DFT results

formula & space group & functional & result \\
\hline
Bi$_{8}$Ni$_{3}$Ca$_{4}$ & P$\bar{4}$m2 & r²SCAN+rVV10 & imaginary part of the dielectric constant due to interband transitions at 0.5 eV 80; imaginary part of the dielectric constant due to interband transitions at 0.75 eV 45; imaginary part of the dielectric constant due to interband transitions at 1 eV 24; imaginary part of the dielectric constant due to interband transitions at 1.25 eV 17; imaginary part of the dielectric constant due to interband transitions at 1.5 eV 11; imaginary part of the dielectric constant due to interband transitions at 2 eV 7.3 \\
C$_{6}$H$_{11}$ClNO$_{2}$Rh & P$\bar{1}$ & r²SCAN+rVV10 & E$_{form}$ -0.36 eV/atom \\
TaInMnO$_{6}$ & P4$_{2}$nm & r²SCAN+U & total magnetic moment per atom 0.00 μB/atom \\
PuCrAcO$_{6}$ & P$\bar{3}$1c & r2SCAN & ab-plane hole mass 7.7 m_e; c-axis hole effective mass 5.4 m_e \\
zinc carbodiimide & I$\bar{4}$2d & r2SCAN & bulk modulus B 79 GPa \\
W$_{2}$NdRbO$_{8}$ & C2/c & r2SCAN & effective mass of electrons 4.30 m_e \\
AlZr$_{4}$C$_{2}$S & P$\bar{6}$m2 & r2SCAN & Zr 4d contribution to N(E$_{F}$) in states per eV per Zr atom 0.37; Al 3p contribution to N(E$_{F}$) in states per eV per Al atom 0.13; C 2p contribution to N(E$_{F}$) in states per eV per C atom 0.024; S 3p contribution to N(E$_{F}$) in states per eV per S atom 0.022 \\
Zn4MnS5 & Cm & r2SCAN & E$_{form}$ -1.00 eV/atom \\
Ni$_{2}$CoV & I$\bar{4}$m2 & r2SCAN & Curie point 414 K; mean-field ordering temperature 594 K; paramagnetic Curie temperature θ$_{p}$ -707 K; magnon bandwidth W 475 meV \\
Rh$_{2}$Hf$_{8}$O & C2/m & r2SCAN & Fermi-level DOS including spin-orbit effects 0.82 per eV per atom; spin-orbit-corrected cohesive energy E$_{coh}$ 6.44 eV/atom \\
C$_{16}$H$_{16}$S$_{2}$ & P2$_{1}$/c & r²SCAN+rVV10 & m$_{h}$* (⊥ bc plane) 1.9 m_e; c-axis hole effective mass 4.4 m_e; effective hole mass parallel to b 7.9 m_e \\
AgPtBa$_{5}$ & P2$_{1}$/m & r2SCAN & E$_{form}$ -0.36 eV/atom \\
At$_{2}$Br & C2 & r²SCAN+rVV10 & energy separation between the two highest valence bands 0.03 eV \\
Y4Te7 & P-42m & r²SCAN+rVV10 & unscreened plasma frequency 3.71 eV; Fermi-surface rms average of v$_{F}$ 10.8 ×10⁵ m/s; interconnect figure of merit ρλ 41.4 ×10⁻¹⁶ Ω m²; lowest free-carrier plasma energy 0.70 eV; ω$_{p}$,max 4.52 eV; best-axis ρλ 28.2 ×10⁻¹⁶ Ω m² \\
AuPd$_{6}$Mo & P4/mmm & r2SCAN & modulus of rigidity 74.5 GPa; elastic modulus (E) 198 GPa; Poisson's ratio (μ) 0.33; ρ 12.7 g cm⁻³; bulk modulus 194 GPa; A$_{U}$ 0.45 \\
PbAuSc & F$\bar{4}$3m & r2SCAN & electron effective mass m$_{n}$* (density of states) 1.7 m_e; electron effective density of states (Nc) at 300 K 5.4e+19 cm^-3; energy difference between the first and second conduction bands 1.10 eV; m$_{h}$* 0.47 m_e; hole DOS mass m$_{dh}$ 1.6 m_e; valence-band effective DOS at 300 K 5.3e+19 cm^-3 \\
lead orthoarsenate & R$\bar{3}$m & r2SCAN & effective mass of electrons 0.67 m_e \\
Rb2KHTe & P4/mmm & r²SCAN+rVV10 shifted to the HSE06 gap & refractive index at 589 nm (E ⊥ c) 2.05; real part of the refractive index for E ∥ c at 589 nm 2.02 \\
ZnAu & I4$_{1}$/amd & r2SCAN & unscreened plasma frequency 7.45 eV; Fermi-surface rms average of v$_{F}$ 13.7 ×10⁵ m/s; interconnect figure of merit ρλ 12.6 ×10⁻¹⁶ Ω m²; lowest free-carrier plasma energy 5.73 eV; ω$_{p}$,max 8.18 eV; best-axis ρλ 10.8 ×10⁻¹⁶ Ω m² \\
PuBaRbO$_{4}$ & I4mm & r2SCAN & Pu-projected spin moment magnitude from a calculation with spin-orbit coupling 2.55 μB \\
V$_{2}$Br$_{3}$Cl & C2/m & r²SCAN+U+rVV10 & average Bader charge of V 1.37 e; average Bader charge of Br -0.67 e; average Bader charge of Cl -0.73 e \\
Co$_{2}$Na$_{2}$TeO$_{6}$ & C2/m & r²SCAN+U & ⟨V$_{Bader}$⟩(Na) 8.2 Å^3; ⟨V$_{Bader}$⟩(Co) 9.4 Å^3; ⟨V$_{Bader}$⟩(Te) 8.6 Å^3; ⟨V$_{Bader}$⟩(O) 14.6 Å^3 \\
C$_{14}$H$_{20}$CoN$_{18}$S$_{2}$ & P$\bar{1}$ & r²SCAN+rVV10 & H 1s orbital occupancy per atom 0.7; occupied H 1s band center relative to the valence band maximum -6.49 eV; S 3p orbital occupancy per atom 4.3; occupied S 3p band center relative to the valence band maximum -2.34 eV \\
Hf4AuGaC2 & P-6m2 & r2SCAN & Hf 5d contribution to N(E$_{F}$) in states per eV per Hf atom 0.78; Au 5d contribution to N(E$_{F}$) in states per eV per Au atom 0.13; Ga 4s contribution to N(E$_{F}$) in states per eV per Ga atom 0.023; Ga 4p contribution to N(E$_{F}$) in states per eV per Ga atom 0.26; C 2p contribution to N(E$_{F}$) in states per eV per C atom 0.13 \\